Computed values

We ran DD-PBE0 on HSE06 geometries on a Cr-for-Ga substitution in GaAs (charge -1, spin 2, about Cs symmetry, nucleus: As with 3 Ga at 2.41 to 2.43 Å and 1 Cr at 2.51 Å, 2.51 Å from the atom with the most spin) (remark: the isotropic part lacks core polarization) and found that its isotropic ⁷⁵As hyperfine coupling a is -12.3 MHz and its axial ⁷⁵As hyperfine coupling b (A∥ = a + 2b) is -2.76 MHz.